[r2SCAN with HSE06 band edges] La2YRhO6 (P21/c), N on O's site, site 4e at 0.37 0.21 0.06, in the growth that favours it most: formation energy in the 0 charge state with the Fermi level at the valence band maximum = 3.37 eV, formation energy in the -1 charge state with the Fermi level at the valence band maximum = 4.94 eV
[r²SCAN] monoclinic Hf2NiP (P2_1/m, No. 11): calculated energy gap including spin-orbit interaction = 0.00 eV